r2SCAN+rVV10 run on La- and Cl-doped o-Hf0.5Zr0.5O2 (Pca2₁), La on 6.25% of cation sites and Cl on 3.12% of anion sites, stress-free, one Hf15Zr15La2O62Cl2 SQS, most favourable unconstrained ferroelectric reversal path identified in a cell of 32 f.u. finished: volume per cation at the transition state = 34.54 Å³, calculated bandgap energy (at the transition state) = 4.06 eV
r2SCAN+rVV10 run on polar o-phase (Pca21) Hf0.5Zr0.5O2(001) with RuAl(110) top and bottom contacts shorted together, 8 cation planes thick, ordered alloy, CsCl-type RuAl strained to the film, abrupt single-domain model, polarization referenced to cubic fluorite, 1/2 F added per outermost cation at the top interface, P pointing away from the top interface (remark: not checked against measurements) finished: out-of-plane polarization ratio P_mid-film/P_bulk = 103 %